| Crystal | Symmetry | Case | Method | Remark | Result |
|---|---|---|---|---|---|
| SnPtSe<sub>4</sub> | P2/m, No. 10 | free-standing 2D crystal, thickness 1 layer | r²SCAN+rVV10 | - | calculated band gap 1.02 eV |
| RuNiAl<sub>2</sub> | P4/mmm, No. 123 | neutral nickel vacancy (V<sub>Ni</sub>), in-plane strain: -3% biaxial, plane: (001), cell size: 32 atoms, μ<sub>i</sub> = μ<sub>i</sub>(pure element) | PBEsol | - | E<sub>f</sub> 1.35 eV |
| In<sub>4</sub>AlP<sub>3</sub>SbAs | Pm, No. 6 | - | r2SCAN | doubtful: it includes the strain energy of another functional's geometry | In<sub>4</sub>AlP<sub>3</sub>As<sub>2</sub>–In<sub>4</sub>AlP<sub>3</sub>Sb<sub>2</sub> mixing energy (R3m endmembers as reference) 3.740 meV/atom |
| RhCoPt<sub>2</sub>(010) surface | C2/m, No. 12 | 4.0 Å slab | PBEsol | - | mean distance to the closest neighbouring atom 2.517 Å; vertical distance between the film's topmost and bottommost nuclei 2.598 Å; shortest nearest-neighbor distance 2.269 Å |
| CdZn2SSe2 | P3m1 | (11-20) surface, 10.1 Å film | SevenNet-l3i5 (machine-learned potential) | - | E<sub>surf</sub> 0.35 J m-2 |
| GeSiO<sub>4</sub> | C2, No. 5 | aluminum incorporated on the silicon sublattice (Al<sub>Si</sub>), sublattice concentration 1/6 | PBE+D3 | - | net μ<sub>spin</sub> per cell 0.999 Bohr magnetons; largest on-site spin moment 0.183 Bohr magnetons |
| 1T-hafnium disulfide | - | scandium incorporated on the hafnium sublattice (Sc<sub>Hf</sub>), doped at 1 in 9, biaxially strained by +3% in the (0001) plane | PBE+D3(BJ) | doubtful | net μ<sub>spin</sub> per cell 0.686 Bohr magnetons; largest on-site spin moment 0.030 Bohr magnetons |
| Pb<sub>3</sub>CdTe<sub>4</sub> | C2/m, No. 12 | - | PBEsol | - | a-axis lattice constant 14.80 Å; lattice parameter b 4.485 Å; c 7.745 Å; density 8.156 g/cm3; mean distance to the closest neighbouring atom 3.098 Å; angle β between the conventional lattice vectors a and c 99.73 ° |
| Ga<sub>2</sub>Al<sub>3</sub>As<sub>5</sub> | Imm2, No. 44 | - | vdW-DF2 | - | ΔE<sub>f</sub> -0.57 eV atom⁻¹ |
| GaAl4P5 | Imm2 | (100) surface, 3.9 Å film | PBEsol | - | E<sub>surf</sub> 0.79 J m-2 |
| Ga<sub>3</sub>As<sub>2</sub>Sb | Imm2, No. 44 | - | PW91 | doubtful: it includes the strain energy of another functional's geometry | ΔE<sub>f</sub> -0.27 eV atom⁻¹ |
| thallium bismuth selenide(11-20) surface | R-3m, No. 166 | 10.8 Å slab | LAK | - | ionisation energy 4.58 eV |
| L12 Ni<sub>3</sub>Pt(111) surface | - | 4.2 Å slab | PBEsol | - | work function Φ 5.29 eV |
| HfZrTiN<sub>3</sub>(010) surface | Imm2, No. 44 | 8.9 Å slab | PBEsol | - | mean distance to the closest neighbouring atom 2.126 Å; vertical distance between the film's topmost and bottommost nuclei 6.782 Å; shortest nearest-neighbor distance 2.034 Å |
| MoCo | P4/mmm | (101) surface, 17.0 Å film | SevenNet-0 (machine-learned potential) | - | E<sub>surf</sub> 2.34 J m-2 |
| HgMg<sub>4</sub>S<sub>5</sub> | Cm, No. 8 | phosphorus incorporated on the sulfur sublattice (P<sub>S</sub>) (site 2 of 5), sublattice concentration 1/15 | r2SCAN | - | a-axis lattice constant 6.992 Å; lattice parameter b 4.040 Å; c 16.63 Å; average distance from the impurity site to the 4 nearest atoms 2.461 Å; ΔV<sub>atom</sub>/V<sub>atom</sub> -0.033 % |
| Ag<sub>2</sub>AlInCl<sub>8</sub> | P-1, No. 2 | - | PBE+D3(BJ) | doubtful | hole effective mass (harmonic mean over directions) 3.836 m_e |
| Cd<sub>6</sub>SSe<sub>5</sub> | Cm, No. 8 | neutral cadmium vacancy (V<sub>Cd</sub>) (site 2 of 6), relative to the pure elements, supercell of 24 atoms | PBE | - | E<sub>f</sub> 3.43 eV |
| rutile titanium dioxide | P4<sub>2</sub>/mnm, No. 136 | palladium incorporated on the titanium sublattice (Pd<sub>Ti</sub>), doped with 25% palladium | r2SCAN | - | a-axis lattice constant 4.598 Å; c 2.991 Å; average distance from the impurity site to the 6 nearest atoms 1.997 Å; ΔV<sub>atom</sub>/V<sub>atom</sub> 0.858 % |
| Cs4Au7Sn2 | R-3m | Bi substituting for Sn, 1 in 4 | MACE-MPA-0 (machine-learned potential) | - | energy of substitution 0.19 eV |
| sodium hydrosulfide(010) surface | P2<sub>1</sub>/m, No. 11 | 9.0 Å slab | HSE06 | - | ionisation energy 6.14 eV |
| V<sub>6</sub>GaSi | Pm-3, No. 200 | arsenic incorporated on the silicon sublattice (As<sub>Si</sub>), sublattice concentration 1/4 | PBE | doubtful | mean density of states in a window of roughly ±0.4 eV centred on E<sub>F</sub> 1.258 states/eV per atom; spin polarization ratio near the Fermi energy -7.26 %; net μ<sub>spin</sub> per cell 3.972 Bohr magnetons |
| TaWO<sub>4</sub>(100) surface | Cmmm, No. 65 | 7.0 Å slab | PBE | - | mean density of states in a window of roughly ±0.2 eV centred on E<sub>F</sub> 0.690 states/eV per atom |
| K<sub>2</sub>AlBZrO<sub>6</sub> | R3m, No. 160 | - | MACE-MPA-0 (machine-learned potential) | - | volume per atom 14.8 Å3/atom |